| crystal | system | functional | remark | isotropic hyperfine coupling constant of ¹⁷⁷Hf [MHz] | ¹⁷⁷Hf anisotropic hyperfine parameter b (A∥ = a + 2b) [MHz] |
|---|---|---|---|---|---|
| baddeleyite-type hafnia | Mg_Hf-Y_Hf associate, charge 0, spin 1/2, about C1 symmetry, nucleus: Hf with 7 O at 2.05 to 2.29 Å, 2.29 Å from the atom with the most spin | r2SCAN on HSE06 geometries | the isotropic part lacks core polarization | -8.49 | 0.26 |